First-principles data

Formula  Space group  Theory  V/N [A^3/atom]
K2Ca2AsSb  P4mm, tetragonal  PBEsol  35